Calculated properties

LaMgCu2Ge2 (space group P-3m1); DFT-r2SCAN; La 5d PDOS at E_F (states/eV/La atom) 0.60; La 4f PDOS at E_F (states/eV/La atom) 0.10; Cu 3d PDOS at E_F (states/eV/Cu atom) 0.14; Ge 4s PDOS at E_F (states/eV/Ge atom) 0.017; Ge 4p PDOS at E_F (states/eV/Ge atom) 0.52
La3Ti4O12 (space group Amm2); r²SCAN+U; La 5d PDOS at E_F (states/eV/La atom) 0.034; La 4f PDOS at E_F (states/eV/La atom) 0.045; Ti 3d PDOS at E_F (states/eV/Ti atom) 0.69; O 2p PDOS at E_F (states/eV/O atom) 0.021
Ta3MoCr8 (space group P3m1); DFT-r2SCAN; Ta 5d PDOS at E_F (states/eV/Ta atom) 0.67; Mo 4d PDOS at E_F (states/eV/Mo atom) 1.25; Cr 3d PDOS at E_F (states/eV/Cr atom) 1.00
SrMgCuZn2 (space group Imm2); DFT-r2SCAN; Sr 4d PDOS at E_F (states/eV/Sr atom) 0.98; Cu 3d PDOS at E_F (states/eV/Cu atom) 0.073; Zn 3d PDOS at E_F (states/eV/Zn atom) 0.006
Ca3Ni4Cu2 (space group C2/m); DFT-r2SCAN; Ca 3d PDOS at E_F (states/eV/Ca atom) 0.17; Ni 3d PDOS at E_F (states/eV/Ni atom) 0.61; Cu 3d PDOS at E_F (states/eV/Cu atom) 0.13
SrLa2Pd9 (space group R-3m); DFT-r2SCAN; Sr 4d PDOS at E_F (states/eV/Sr atom) 0.22; La 5d PDOS at E_F (states/eV/La atom) 0.36; La 4f PDOS at E_F (states/eV/La atom) 0.028; Pd 4d PDOS at E_F (states/eV/Pd atom) 0.26
Ba2Pt6AlP (space group R-3m); DFT-r2SCAN; Ba 5d PDOS at E_F (states/eV/Ba atom) 0.15; Pt 5d PDOS at E_F (states/eV/Pt atom) 0.33; Al 3p PDOS at E_F (states/eV/Al atom) 0.11; P 3p PDOS at E_F (states/eV/P atom) 0.22
Sc10Ge3Sb3 (space group P-62m); DFT-r2SCAN; Sc 3d PDOS at E_F (states/eV/Sc atom) 1.01; Ge 4s PDOS at E_F (states/eV/Ge atom) 0.004; Ge 4p PDOS at E_F (states/eV/Ge atom) 0.061; Sb 5s PDOS at E_F (states/eV/Sb atom) 0.005; Sb 5p PDOS at E_F (states/eV/Sb atom) 0.051
Y2Ni4GaSn3 (space group P-4m2); DFT-r2SCAN; Y 4d PDOS at E_F (states/eV/Y atom) 0.73; Ni 3d PDOS at E_F (states/eV/Ni atom) 0.63; Ga 4s PDOS at E_F (states/eV/Ga atom) 0.033; Ga 4p PDOS at E_F (states/eV/Ga atom) 0.35; Sn 5s PDOS at E_F (states/eV/Sn atom) 0.025; Sn 5p PDOS at E_F (states/eV/Sn atom) 0.38
Ni5GeSb (space group P4/mmm); DFT-r2SCAN; Ni 3d PDOS at E_F (states/eV/Ni atom) 0.55; Ge 4s PDOS at E_F (states/eV/Ge atom) 0.018; Ge 4p PDOS at E_F (states/eV/Ge atom) 0.40; Sb 5s PDOS at E_F (states/eV/Sb atom) 0.077; Sb 5p PDOS at E_F (states/eV/Sb atom) 0.21
Y6BiAs3P2 (space group C2/m); r²SCAN+rVV10; Y 4d PDOS at E_F (states/eV/Y atom) 0.12; Bi 6s PDOS at E_F (states/eV/Bi atom) 0.00; Bi 6p PDOS at E_F (states/eV/Bi atom) 0.17; As 4s PDOS at E_F (states/eV/As atom) 0.00; As 4p PDOS at E_F (states/eV/As atom) 0.076; P 3p PDOS at E_F (states/eV/P atom) 0.058
NiRhZnIn (space group Pmmm); DFT-r2SCAN; Ni 3d PDOS at E_F (states/eV/Ni atom) 0.25; Rh 4d PDOS at E_F (states/eV/Rh atom) 0.33; Zn 3d PDOS at E_F (states/eV/Zn atom) 0.008; In 5s PDOS at E_F (states/eV/In atom) 0.045; In 5p PDOS at E_F (states/eV/In atom) 0.19
CuGaGe13Si17 (space group Pm); DFT-r2SCAN; Cu 3d PDOS at E_F (states/eV/Cu atom) 0.17; Ga 4s PDOS at E_F (states/eV/Ga atom) 0.024; Ga 4p PDOS at E_F (states/eV/Ga atom) 0.24; Ge 4s PDOS at E_F (states/eV/Ge atom) 0.004; Ge 4p PDOS at E_F (states/eV/Ge atom) 0.066; Si 3p PDOS at E_F (states/eV/Si atom) 0.097
La3Ir3Sb4 (space group I-43d); DFT-r2SCAN; La 5d PDOS at E_F (states/eV/La atom) 0.61; La 4f PDOS at E_F (states/eV/La atom) 0.089; Ir 5d PDOS at E_F (states/eV/Ir atom) 0.67; Sb 5s PDOS at E_F (states/eV/Sb atom) 0.023; Sb 5p PDOS at E_F (states/eV/Sb atom) 0.57
K3Sr(BO3)2 (space group P-3m1); DFT-r2SCAN; Sr 4d PDOS at E_F (states/eV/Sr atom) 0.094; B 2p PDOS at E_F (states/eV/B atom) 0.002; O 2p PDOS at E_F (states/eV/O atom) 0.79
Ti6NbIn (space group Pm-3); DFT-r2SCAN; Ti 3d PDOS at E_F (states/eV/Ti atom) 1.12; Nb 4d PDOS at E_F (states/eV/Nb atom) 0.74; In 5s PDOS at E_F (states/eV/In atom) 0.031; In 5p PDOS at E_F (states/eV/In atom) 0.22
Gd2Ir2Cu (space group Immm); DFT-r2SCAN; Gd 5d PDOS at E_F (states/eV/Gd atom) 0.48; Gd 4f PDOS at E_F (states/eV/Gd atom) 0.019; Ir 5d PDOS at E_F (states/eV/Ir atom) 0.46; Cu 3d PDOS at E_F (states/eV/Cu atom) 0.19
Ti4Mn2Ga5 (space group P2/m); DFT-r2SCAN; Ti 3d PDOS at E_F (states/eV/Ti atom) 0.94; Mn 3d PDOS at E_F (states/eV/Mn atom) 0.40; Ga 4s PDOS at E_F (states/eV/Ga atom) 0.015; Ga 4p PDOS at E_F (states/eV/Ga atom) 0.16
Pd6ZnAs (space group P4/mmm); DFT-r2SCAN; Pd 4d PDOS at E_F (states/eV/Pd atom) 0.76; Zn 3d PDOS at E_F (states/eV/Zn atom) 0.006; As 4s PDOS at E_F (states/eV/As atom) 0.005; As 4p PDOS at E_F (states/eV/As atom) 0.22
Zr3Ir2AuZn3 (space group P-62m); DFT-r2SCAN; Zr 4d PDOS at E_F (states/eV/Zr atom) 0.80; Ir 5d PDOS at E_F (states/eV/Ir atom) 0.36; Au 5d PDOS at E_F (states/eV/Au atom) 0.048; Zn 3d PDOS at E_F (states/eV/Zn atom) 0.009
La3Zn2In3 (space group Immm); DFT-r2SCAN; La 5d PDOS at E_F (states/eV/La atom) 0.70; La 4f PDOS at E_F (states/eV/La atom) 0.096; Zn 3d PDOS at E_F (states/eV/Zn atom) 0.006; In 5s PDOS at E_F (states/eV/In atom) 0.041; In 5p PDOS at E_F (states/eV/In atom) 0.28
MgTi5Pt6 (space group Immm); DFT-r2SCAN; Ti 3d PDOS at E_F (states/eV/Ti atom) 1.04; Pt 5d PDOS at E_F (states/eV/Pt atom) 0.26
VIrAl2 (space group P4/mmm); DFT-r2SCAN; V 3d PDOS at E_F (states/eV/V atom) 1.67; Ir 5d PDOS at E_F (states/eV/Ir atom) 0.27; Al 3p PDOS at E_F (states/eV/Al atom) 0.18
La3Ag2Ga7 (space group R-3m); DFT-r2SCAN; La 5d PDOS at E_F (states/eV/La atom) 0.67; La 4f PDOS at E_F (states/eV/La atom) 0.072; Ag 4d PDOS at E_F (states/eV/Ag atom) 0.041; Ga 4s PDOS at E_F (states/eV/Ga atom) 0.027; Ga 4p PDOS at E_F (states/eV/Ga atom) 0.22